Simulation summary

Crystal & Symmetry & Theory & Result \\
\hline
CuZn2O3 & P-4m2 & r2SCAN & mean atomic volume 11.5 Å^3/atom \\
Re$_3$OsN & Pmma, No. 51 & r2SCAN & bulk modulus B$_0$ 414 GPa \\
Co2AlSi2 & P3m1 & r2SCAN & mean atomic volume 12.0 Å^3/atom \\
ordered TiGe$_{0.5}$Si$_{0.5}$ & Pmc2$_1$, No. 26 & r2SCAN & shear modulus of elasticity 92 GPa; modulus of elasticity in tension 228 GPa \\